According to optB88-vdW//rev-vdW-DF2, SiH3 adsorbed on the Si-terminated NbSi2(10-12) surface precovered with 13.7 Si atoms/nm² (A = 1.53 nm²) (remark: the same calculation in rev-vdW-DF2 missed its lab check on clean surfaces; the layer has a lower arrangement that the search missed) has a formation energy referenced to gas-phase SiH4 and H2 of -0.74 eV and a weakening of adsorption relative to the clean surface (positive if weaker) of 0.11 eV.
According to RPBE//rev-vdW-DF2, the formation of SiH2N(CH3)2* and H* from SiH3N(CH3)2* on the Co/Si-terminated CoSi(100) slab with CO preadsorbed at a surface density of 3.4 nm⁻² (A = 1.17 nm²) (remark: an adsorbed state may be short-lived; it may split as it lands) has an energy barrier for the surface reaction from the adsorbed initial state of 0.13 eV.
According to rev-vdW-DF2//r²SCAN+rVV10, the reaction Ba* + 2 F* + Si(CH3)3(OCH3)(g) → Ba vacancy + BaF(OCH3)(g) + SiF(CH3)3(g) at a top Ba atom (originally bonded to 7 F) on BaF2(111) (1.48 nm² cell) (remark: r2SCAN+rVV10 missed its lab check on which materials etch) has an overall reaction energy per atom removed of 5.72 eV.
According to r2SCAN, Cu segregated to the coincidence interface between Ir(111) and N-terminated wurtzite AlN(000-1) (Γ = 1/0.77 atoms/nm², 4:3 interface supercell, twisted by 30°, AlN lattice strained 1% and 1%) (remark: not checked against measurements; an idealized interface, with no sites tried inside the AlN) has a ΔE_seg for the most stable segregation site, bulk Ir substitutional reference (negative = attractive) of -0.55 eV.
At the r²SCAN with semicore states level, an In atom (bonded to 6 O at 2.14 to 2.24 Å) in amorphous In2O3 (defect-free, quenched sample 7) (remark: such values missed their lab check, which had only other elements; a learned potential made the glass) shows a ¹¹⁵In NQCC (C_Q) of 134 MHz.
According to PBE0-D3(BJ)/SMD//B3LYP-D4, wet-chemical oxidation of the Ge-H bond in GeH(GeH3)2-H (cluster model for Ge) with an aqueous Cl2 solution (etchant conc. 1 M, single-step oxidation, 3 added explicit H₂O) (remark: this method missed its lab check) has a ΔG of the product complex vs. separated reactants (25 °C) of -278.4 kJ/mol.
According to r²SCAN+rVV10, monoclinic (P21/c) ZrO2 with Sn on 6.25% of the cation sites (clamped to the polar phase's (001) plane at -2% biaxial strain, in its own lowest orientation, one quasi-random Zr30Sn2O64 cell) (remark: not checked against measurements) has a smallest of the three pseudocubic lattice parameters of 4.956 angstrom, an intermediate pseudocubic lattice constant of 5.170 angstrom and a longest pseudocubic lattice parameter of 5.362 angstrom.
At the HSE06-D3(BJ)//r²SCAN+rVV10 level, the reaction O-H* + Co(iPr-amd)2 → O-Co(iPr-amd)* + HiPr-amd (first ligand exchange; iPr-amd = N,N'-diisopropylacetamidinato) on (0001)-oriented α-Al2O3 with a hydroxylated surface, 15.3 bridge-bonded OH per nm² (surface supercell of 1.37 nm²) (remark: not checked against measurements) shows a ΔE_rxn from the separated reactants to the separated products of -0.24 eV, a reaction energy for the lowest-energy site found, between separated reactants and separated products of -0.82 eV, an energy of the adsorbed products relative to the separated reactants, before desorption of -1.27 eV and an energy required to desorb the gaseous product of 1.03 eV.
At the LAK on r²SCAN geometries level, an O atom (bonded to 1 Ga and 3 Zn at 1.94 to 2.15 Å) in amorphous GaZnO_x (Ga/Zn = 1/1) (quenched structure 8, no defects) (remark: such values missed their lab check; a learned potential made the glass) shows an oxygen-17 quadrupolar coupling C_Q of 2.30 MHz.
At the HSE06 level, an O vacancy with added N near the interface of amorphous SiO2 on amorphous InGaZnO4 (2.2 Å into the amorphous InGaZnO4 from interface 2) (remark: one site in one model; the defect moves or rebonds away from this site; an unsure charge correction; a lower structure may be missing; the passivant doesn't stay bonded at the defect; includes a wider rearrangement of the stack; not checked against measurements) shows a dissociation energy for release of a free N atom, EF = E_VBM of a-InGaZnO4 of 8.07 eV and a dissociation energy for release of a free N atom, EF at midgap of a-InGaZnO4 of 4.14 eV.
At the HISS level, a Ge dangling bond (backed by two Ge and one Si) near the interface of SiO2 on relaxed Si0.25Ge0.75(001) (0.5 Å into the Si0.25Ge0.75 from interface 2, total charge 0, reaction: Ge• + HCl → Ge-Cl + H) (remark: one path at one site in one model; an end point may not be fully relaxed; not checked against measurements) shows an energy of the separated products relative to the separated reactants of 1.17 eV.
According to r2SCAN, an In atom (with a share of the trapped electrons; neighbours O at 2.08, 2.25, 2.28, 2.28 and 2.29 Å; nearest metal In at 3.01 Å; 2.08 Å from the defect) at an O vacancy (charge 0; the missing O was bonded to 3 In and 1 Ga; nearest metals In at 2.0 Å, In at 2.1 Å, In at 2.1 Å, Ga at 2.3 Å and Ga at 4.0 Å) in amorphous InGaO_x (In/Ga = 2/1) (remark: such values missed their lab check, which had only other elements; a learned potential made the glass; it may ionize in a larger cell) has a ¹¹⁵In NQCC (C_Q) of -162 MHz and an asymmetry ηQ of the quadrupole coupling tensor of 0.88.
At the PBE0-D3(BJ) on r²SCAN+rVV10 geometries level, the reaction Zn-O + NH3 → Zn-NH2 + H-O of one molecule with one Zn-O bond in amorphous ZnSnO3 (at one 1.91 Å bond picked as typical, with the attacked Zn bonded to 4 O, and the leaving O to 2 Zn and 1 Sn at angles of 103° and 117° to the bond) (remark: the same calculation in r2SCAN+rVV10 missed its lab check on reaction energies; a learned potential made the glass; other bonds change too; the search is unsure in glasses with a metal; includes a lasting rearrangement of the glass) shows a ΔEr with respect to the isolated gas molecule and the empty glass host (exothermic if < 0) of 0.74 eV.
At the harmonic transition-state theory on RPBE//rev-vdW-DF2 level, the reaction Ru(hfac)2(CO)2* → Ru(hfac)2(CO)* + CO* on Ru(0001) precovered with 3.8 CO per nm² (1.59 nm² cell, hfac: hexafluoroacetylacetonate) (remark: any barrier to entering the layer is left out; may be too fast, as any rise to the separated fragments isn't counted) shows a log10 of the unblocked reaction probability per gas-surface encounter at 300 °C (no blocking by the layer) of -22.8.
At the PBEsol level, the band of the symmetric C-H stretch of CH3 bonded to C (the lower in wavenumber of 2 such; one mode per cell) at the reacting site before the step (O)2Hf(NEtMe)2* + H2O → (O)2Hf(NEtMe)(OH)* + HNEtMe (earlier: Hf(NEtMe)4 binds at O-H and loses NEtMe as HNEtMe, then the grafted group loses NEtMe as HNEtMe to another O-H) on amorphous SiO2 surface with 4.1 OH groups per nm² (simulation cell of 1.5 nm²) (remark: not checked against measurements; one small patch, and a learned potential made the glass; rough, from few k-points) shows an IR intensity per cell summed over both in-plane directions of 0.2 km/mol.
According to DD-RSH-CAM, the Se_N defect in GaAl7N8 (space group No. 8) (ordered alloy, site 4b, coordination 3 Al + 1 Ga, mean host bond length 1.90 Å) (remark: a lower state may be missing; this method missed its lab check on levels) has a full width at half maximum of the emission band at 300 K for hole capture at charge 0 of 0.75 eV.
At the optB88-vdW//rev-vdW-DF2 level, the dissociation of SiH2Br* into SiH2* and Br* on the Si-terminated HfSi(210) surface (lattice parameters b < c < a) (remark: the same calculation in rev-vdW-DF2 missed its lab check) shows an energy barrier for the surface reaction from the adsorbed initial state of 0.38 eV.
At the HSE06 level, missing N atom near the interface of a SiO2 film on GaN(1-100) (0.5 Å from interface 1 on the GaN side, at a site with 3 Ga and 1 Si nearest neighbours) (remark: one site in one model; the defect moves or rebonds away from this site; includes a wider rearrangement of the stack; this method missed its lab check; includes rebonding) shows a ΔQ (+3/+1) of 10.2 amu^½ Å.
According to r²SCAN+rVV10, OH adsorbed on TiN(111) terminated by a complete F layer on the sites of the next N layer (molecular adsorption, coverage 1.08 nm⁻²) (remark: an idealized termination; at best metastable, as a reacted form is lower in r2SCAN+rVV10; a bond of the surface opens) has a length of the shortest adsorbate-to-surface O-Ti bond of 2.11 angstrom and a largest change in O-H bond length on adsorption of -0.008 angstrom.
At the ωB97X-D3(BJ) level, gaseous Ta(GeH2Cl)Cl4 shows a net dipole moment of 2.29 D.
At the optB88-vdW on rev-vdW-DF2 geometries level, an ordered monolayer of the phosphonic acid C12H24F3O3P (R-PO(OH)2 → RPO3H* + H*, R = 12,12,12-trifluorododecyl, H* on a surface anion) on bare rutile SnO2(110) (2.33 molecules per nm², 1 per cell) (remark: not checked against measurements; sensitive to the slab's thickness; protons moved, so the layer isn't quite the equation's product) shows an energy change per molecule on reaction of the gas with the uncoated surface (negative if energy is released) of -5.13 eV.
According to r2SCAN, an O atom (bonded to 2 In and 1 Ga; 3.90 Å from the defect) at an O vacancy holding one H (charge +1; as H on metal; the missing O was bonded to 1 Ga and 2 Zn; nearest metals Ga at 1.9 Å, Zn at 1.9 Å, Zn at 2.5 Å, Ga at 3.3 Å and Zn at 3.4 Å) in amorphous In-Ga-Zn oxide (In:Ga:Zn = 1:1:2) (remark: not checked against measurements; a learned potential made the glass; without the cell's charged background, about 0.2 eV higher per unit of positive charge; with the core hole its sign may differ) has an O 1s binding energy shift without final-state effects, relative to the O average in the defect-free film of -0.07 eV and an initial-state O 1s core-level binding energy shift relative to the same atom in the defect-free structure of 0.04 eV.
At the HSE06 on r²SCAN geometries level, an O atom (bonded to 1 Ga and 3 Zn; 2.99 Å from the defect) at interstitial H (charge -1; as H on metal; nearest metals Zn at 1.6 Å, Zn at 1.8 Å, Zn at 3.1 Å, Zn at 3.2 Å and Ga at 3.3 Å) in amorphous GaZnO_x (Ga/Zn = 1/5) (remark: such values missed their lab check; a learned potential made the glass; usually not the lowest form at this charge) shows an oxygen-17 quadrupolar coupling C_Q of 2.76 MHz.
According to r²SCAN with HSE06 band edges, the Cr_i defect in Al8SbAs7 (space group No. 216) (alloy with ordered site occupancies) (remark: a lower state may be missing; a charge may not be stable; a further charge may be stable) has a highest thermodynamically stable charge state of 2 e.
At the r²SCAN on HSE06 geometries level, the Ru_Ga defect in GaN (charge +2, spin 1/2, about Cs symmetry, nucleus: Ga with 4 N at 1.92 to 2.03 Å, 3.2 Å from the atom with the most spin, mean of 2 alike) shows a CQ(⁶⁹Ga) of 26.7 MHz and an atomic spin population (Voronoi partitioning) of 0.003 electrons.
According to HSE06, the (v_Hf–v_O) defect complex in monoclinic HfO2 (space group No. 14) (O site with 3 Hf ligands, mean bond length 2.08 Å, net spin moment 1 μB when the charge is +1 and 0 μB when it is 0) (remark: the carrier changes its orbital on the way; such barriers missed their lab check, and real ones can be far lower) has a Marcus barrier for conduction-band electron capture by the +1 charge state of 1.15 eV.
According to transition-state theory on HSE06-D3(BJ)//r²SCAN+rVV10, the reaction SbH3(g) → SbH2* + H* (dissociative adsorption; SbH2 goes to the Ga atom and H to the As atom) at two bonded surface atoms (bare Ga and bare As) on clean GaAs(110) (1.35 nm² cell) (remark: r2SCAN+rVV10 missed its lab check on barriers) has a log10 of the reaction rate per free site in s⁻¹ from the gas at 1 Torr and 400 °C of 1.1, a log10 of the reaction rate per free site in s⁻¹ from the gas at 1 Torr and 550 °C of 1.4, a log10 of the reaction rate per free site in s⁻¹ from the gas at 1 Torr and 700 °C of 1.7, a log10 of the surface reaction rate constant in s⁻¹, starting from the adsorbed state, at 400 °C of 5.4, a log10 of the surface reaction rate constant in s⁻¹, starting from the adsorbed state, at 550 °C of 6.7 and a log10 of the surface reaction rate constant in s⁻¹, starting from the adsorbed state, at 700 °C of 7.7.
According to rev-vdW-DF2, the reaction Ni(dmap)2* → Ni(CH3N(CH3)CH2C(CH3)O)(dmap)* + H* on Ni/Si-terminated NiSi(111) precovered with 1.3 dmap per nm² (1.54 nm² cell, dmap: 1-dimethylamino-2-propoxide) (remark: this method missed its lab check on clean surfaces' barriers; the barrier may be far too high, as the path may not begin at the reactant's lowest pose; the clean surface was searched harder than the layer) has a TS energy shift, covered minus clean surface, gas-referenced of 0.70 eV.
According to r²SCAN ΔSCF on r²SCAN+rVV10 geometries, a surface Mo atom (bonded to 10 Mo, and to C and Ru of the adsorbate; level with the adsorbate-free surface's top heavy atom) beside intact adsorbed (2,4-dimethylpentadienyl)(ethylcyclopentadienyl)ruthenium on bare Mo(110) (coverage 0.89 per nm²) (remark: its lab check passed, but had no case like this; partly dissociated, with a bond stretched by over 18%) has a BE(Mo 3d5/2) relative to the Fermi edge with single-line experimental calibration of 227.79 eV, a ΔBE(Mo 3d5/2) vs. the substrate peak of -0.10 eV, an initial-state contribution to the Mo 3d5/2 core-level shift relative to the substrate peak of -0.04 eV and a ΔBE_final(Mo 3d5/2) vs. substrate peak of -0.06 eV.
At the rev-vdW-DF2 level, dissociation of adsorbed SiH2 into SiH* and H* on Si-terminated t-MoSi2(112) (tetragonal) shows a r(Si···H) of the scissile bond in the transition structure of 2.00 angstrom, an imaginary frequency of the transition state (magnitude, rigid slab) of 447 cm⁻¹, a net Bader charge of the adsorbate at the transition state of -0.19 e and a zero-point energy contribution to the forward activation barrier of -0.06 eV.
At the rev-vdW-DF2 level, interstitial F in the subsurface of Si-terminated PtSi(011) (axes b < a < c, F adlayer of 5.1 atoms/nm² (4 per cell), minimum-energy site at depth 2.37–4.73 Å for the most weakly bound atom, with the rest left on the surface) shows a F height above the topmost atoms of the clean surface of -5.68 angstrom, a distance between F and the closest Si atom of 1.64 angstrom, a distance d_F–F to the nearest neighbouring F of the overlayer of 7.75 angstrom and a Bader charge on F of -0.90 e.
At the PBEsol ΔSCF on HSE06 geometries level, an O atom (bonded to 1 Al at 1.74 Å, 1 Zn at 1.97 Å and 1 In at 2.18 Å; 3.1 Å from the defect's centre; 2.0 Å into the amorphous InGa3Zn2O8 from the interface) at an O vacancy with added S (charge 0; 0.6 Å into the amorphous Al2O3 from the interface) in a stack of a-Al2O3/a-InGa3Zn2O8 stack (remark: atoms' shifts narrowly missed their lab check; one small model of the interface; includes a wider rearrangement of the stack) shows an O 1s BE shift (reference: mean peak position inside the amorphous InGa3Zn2O8, defect absent) of -0.37 eV, an O 1s initial-state shift with respect to the average binding energy in the interior of the amorphous InGa3Zn2O8 without the defect of -0.51 eV and an O 1s CLS, screening part (ref. mean line inside defect-free a-InGa3Zn2O8) of 0.14 eV.